Ti5Sb (100) (Cmmm, #65), 12.0 Å thick film by r²SCAN+SOC → work function 3.9 eV
Fr2AsOF5 (100) (I4mm, #107), 6.4 Å thick film by TASK → E_vac − E_VBM 5.8 eV